the Ni-Pt compound NiPt$_{3}$ in Pmmm, No. 47 was studied in DFT-r2SCAN, where its energy of formation equals -0.05 eV/atom.

Within r2SCAN+U, Mn$_{4}$O$_{9}$P$_{2}$ in P2$_{1}$/c, No. 14 is found to have a distance to the next valence band of its spin of 0.00 eV.

BaAgCuSe2 in Cmme was studied in r2SCAN with spin–orbit coupling, where its valence spin splitting equals 0.00 meV, its valence spin splitting coefficient α equals 0.00 eV Å, its conduction spin splitting equals 0.00 meV and its conduction spin splitting coefficient α equals 0.00 eV Å.

ν-europium borate was studied in DFT-r2SCAN, where its net moment equals 1.20 μB/atom.

magnesium aluminum titanium oxide (MgAl$_{2}$TiO$_{6}$) in R3, No. 146 was studied in r2SCAN shifted to the HSE06 gap, where its refractive index at 589 nm (across c) equals 1.97 and its refractive index at 589 nm (along c) equals 1.91.

slawsonite (strontium aluminosilicate) was studied in DFT-HSE06, where its computed band gap equals 6.70 eV.

Within r2SCAN+rVV10, yttrium indium telluride (Y$_{6}$InTe$_{5}$) in C2/m, No. 12 is found to have a resistivity times mean free path along worst axis of 22.8 ×10⁻¹⁶ Ω m².

The Mössbauer signal from 121Sb nuclei in scandium palladium antimonide (Sc$_{6}$PdSb$_{2}$) in P$\bar{6}$2m, No. 189 was studied in DFT-r2SCAN, where its isomer shift against InSb (Sb) equals 1.82 mm/s, its quadrupole coupling (Sb) equals 0.46 mm/s, its field gradient Vzz (Sb) equals -1.05 ×10²¹ V/m² and its field gradient's asymmetry (Sb) equals 0.00.

Within DFT-r2SCAN, the Y-Ir-Pd-Sn compound Y$_{3}$Ir$_{2}$PdSn$_{3}$ in P$\bar{6}$2m, No. 189 is found to have an elastic constant (C11) of 197 GPa, an elastic constant (C12) of 67.2 GPa, an elastic constant (C13) of 103 GPa, an elastic constant (C33) of 132 GPa and an elastic constant (C44) of 67.8 GPa.

Ba6AsSe3S2 in C2/m was studied in r2SCAN+rVV10, where its gap slope with pressure equals -11.4 meV/GPa, its computed gap slope with log volume equals 0.46 eV, its computed least direct gap slope with log volume equals 0.45 eV, its log moment slope with log volume equals 0.12 and its hydrostatic bulk modulus equals 40.6 GPa.

Within DFT-r2SCAN, cobalt nickel zinc nitride (Co$_{2}$NiZnN) in P4/mmm, No. 123 is found to have a plasma frequency of 2.96 eV, a rms Fermi velocity of 3.00 ×10⁵ m/s, a resistivity times mean free path of 19.8 ×10⁻¹⁶ Ω m², a lowest plasma frequency of 2.92 eV, a highest plasma frequency of 2.98 eV and a resistivity times mean free path along best axis of 19.6 ×10⁻¹⁶ Ω m².

Within DFT-r2SCAN, palladium platinum bismuth arsenide (PdPt$_{7}$Bi$_{2}$As$_{2}$) in I4/mmm, No. 139 is found to have a plasma frequency of 4.25 eV, a rms Fermi velocity of 4.90 ×10⁵ m/s, a resistivity times mean free path of 15.4 ×10⁻¹⁶ Ω m², a lowest plasma frequency of 2.67 eV, a highest plasma frequency of 4.85 eV and a resistivity times mean free path along best axis of 12.4 ×10⁻¹⁶ Ω m².